{"compound": "hydroxylated (101) surface of α-cristobalite SiO2, 4.9 OH nm⁻², all single silanols", "system": "reaction O-Hf(NEtMe)3* + H2O2 → O-Hf(NEtMe)2(OOH)* + HNEtMe (co-reactant's ligand exchange; following O-H* + Hf(NEtMe)4 → O-Hf(NEtMe)3* + HNEtMe; the grafted Hf is bonded to one O and one OH of the surface), surface supercell of 1.63 nm²", "method": "r²SCAN+rVV10", "remark": "not checked against measurements", "adsorption energy before reaction (negative if bound) [eV]": -0.80, "reaction energy (from the separated reactants to the separated products) [eV]": -0.61, "reaction energy (from the separated reactants to the separated products, at the best site found) [eV]": -1.05, "reaction energy (from the separated reactants to the adsorbed products, before desorption) [eV]": -1.36, "desorption energy of the gaseous product [eV]": 0.75}
{"compound": "silicon (100)-(2×1) whose dimers each hold one OH and one hydrogen, with all OH on the same side of the row", "system": "etch step (*Si)2(*SiH)Si(OH) + HBr(g) → (*Si)2SiBr(OH) + *SiH2 (HBr breaking the Si-Si dimer bond), cell area 1.18 nm²", "method": "r²SCAN+rVV10", "remark": "not checked against measurements", "adsorption energy before reaction (negative if bound) [eV]": -0.51, "reaction energy (from the separated reactants to the product) [eV]": -1.04}
{"compound": "fully strained Si0.5Ge0.5(001)-(2×1) on the Si lattice, Cl-covered, in-plane strain −2.0%", "system": "reaction H(g) + Cl* → HCl(g) (abstraction by a radical) at a surface Si atom, surface supercell of 2.36 nm²", "method": "HSE06-D3(BJ)//r²SCAN+rVV10", "remark": "not checked against measurements; one random arrangement of the alloy", "adsorption energy before reaction (negative if bound) [eV]": -0.01, "reaction energy (from the separated reactants to the separated products) [eV]": -0.31, "reaction energy (from the separated reactants to the adsorbed products, before desorption) [eV]": -0.62, "desorption energy of the gaseous product [eV]": 0.31}
{"compound": "Ge(100)-(2×1) slab fully Cl-capped at the dimers, one Cl per dimer atom", "system": "etch step Cl2(g) → Cl (on its neighbour Ge) + Cl (on the site's own Ge), with the surface's Ge-Ge (the named bond) parted (the first reaction of Cl2 near the Ge-Ge back bond of (*Ge)2GeCl2; once the site has reacted with 1 Cl2), cell area 1.28 nm²", "method": "r²SCAN+rVV10", "remark": "not checked against measurements; includes the strain of a crowded layer", "adsorption energy before reaction (negative if bound) [eV]": -0.22, "reaction energy (from the separated reactants to the product) [eV]": -2.25}